Calculated properties

| crystal | space group | method | result |
|---|---|---|---|
| Zn2Ga6Sn | P4/mmm | r2SCAN meta-GGA | states at the Fermi level per eV per atom of its element (Zn 3d) 0.010; states at the Fermi level per eV per atom of its element (Ga 4s) 0.10; states at the Fermi level per eV per atom of its element (Ga 4p) 0.23; states at the Fermi level per eV per atom of its element (Sn 5s) 0.045; states at the Fermi level per eV per atom of its element (Sn 5p) 0.52 |
| Y3Mg2RhIr2In | Amm2 | r2SCAN meta-GGA | states at the Fermi level per eV per atom of its element (Y 4d) 0.77; states at the Fermi level per eV per atom of its element (Rh 4d) 0.41; states at the Fermi level per eV per atom of its element (Ir 5d) 0.41; states at the Fermi level per eV per atom of its element (In 5s) 0.077; states at the Fermi level per eV per atom of its element (In 5p) 0.72 |
| La2InBi4 | P-4m2 | r²SCAN+rVV10 | states at the Fermi level per eV per atom of its element (La 5d) 0.34; states at the Fermi level per eV per atom of its element (La 4f) 0.062; states at the Fermi level per eV per atom of its element (In 5s) 0.11; states at the Fermi level per eV per atom of its element (In 5p) 0.079; states at the Fermi level per eV per atom of its element (Bi 6s) 0.021; states at the Fermi level per eV per atom of its element (Bi 6p) 0.17 |
| Ti2W2Mn | I4/mmm | r2SCAN meta-GGA | states at the Fermi level per eV per atom of its element (Ti 3d) 0.95; states at the Fermi level per eV per atom of its element (W 5d) 0.46; states at the Fermi level per eV per atom of its element (Mn 3d) 1.27 |
| ScMg2Cu | I4/mmm | r2SCAN meta-GGA | states at the Fermi level per eV per atom of its element (Sc 3d) 1.61; states at the Fermi level per eV per atom of its element (Cu 3d) 0.14 |
| La2Y3Sn4 | P21/c | r2SCAN meta-GGA | states at the Fermi level per eV per atom of its element (La 5d) 0.54; states at the Fermi level per eV per atom of its element (La 4f) 0.074; states at the Fermi level per eV per atom of its element (Y 4d) 0.66; states at the Fermi level per eV per atom of its element (Sn 5s) 0.016; states at the Fermi level per eV per atom of its element (Sn 5p) 0.31 |
| HfNbMoAl | F-43m | r2SCAN meta-GGA | states at the Fermi level per eV per atom of its element (Hf 5d) 0.052; states at the Fermi level per eV per atom of its element (Nb 4d) 0.24; states at the Fermi level per eV per atom of its element (Mo 4d) 0.056; states at the Fermi level per eV per atom of its element (Al 3p) 0.021 |
| Zr2Rh3Cu4 | C2/m | r2SCAN meta-GGA | states at the Fermi level per eV per atom of its element (Zr 4d) 0.68; states at the Fermi level per eV per atom of its element (Rh 4d) 0.60; states at the Fermi level per eV per atom of its element (Cu 3d) 0.13 |